crystal	method	remark	result
HfS₃/In2Se3-oct van der Waals heterostructure	r2SCAN+rVV10 with HSE06 band edges	this method failed a lab check: barrier for holes	ΔE_v (In₂Se₃-oct relative to HfS₃) -0.300 eV
InOCl on ZrSe3	r2SCAN+rVV10 with HSE06 band edges	this method failed a lab check: barrier for holes	ΔE_v (ZrSe₃ relative to InOCl) 2.94 eV
LaOBr/MoSi₂N₄ van der Waals heterostructure	r2SCAN+rVV10 with HSE06 band edges	this method failed a lab check: barrier for holes	ΔE_v (MoSi₂N₄ relative to LaOBr) 1.94 eV
MoS₂/GaS van der Waals heterostructure	r2SCAN+rVV10 with HSE06 band edges	this method failed a lab check: barrier for holes	ΔE_v (GaS relative to MoS₂) -0.578 eV